2,2,6,6-tetramethyl-3,5-heptanedione (enol) adsorbed on dried amorphous SiO2, with strained, exposed Si and 1.4 free OH per nm², intact molecule, surface coverage 0.34 nm^-2 / HSE06-D3//r²SCAN+rVV10 (remark: the same calculation in r2SCAN+rVV10 missed its lab check; one small patch, and a learned potential made the glass; the surface is metastable, as it has a lower form) / electronic adsorption energy ΔE_ads, exothermic negative: -1.96 eV